DFT results

At the rev-vdW-DF2 level, an antiparallel bilayer of H-WTe2 on PtS2 in AbC AcA stacking (sites lettered from the bottom, anions in capitals, strained to a common lattice) (remark: not checked against measurements; sensitive to the choice of valence shells) shows an interlayer distance between facing atomic planes of 3.007 Å.
According to rev-vdW-DF2, double-layer WSSe with AbA BcB stacking order and Se-terminated outer surfaces (planes Se, W, S, S, W, Se) (compressive normal stress of 8 GPa across the layers, letters run bottom to top, capital letters denote anions) (remark: not checked against measurements; sensitive to the choice of valence shells) has an interlayer distance between facing atomic planes of 2.526 Å.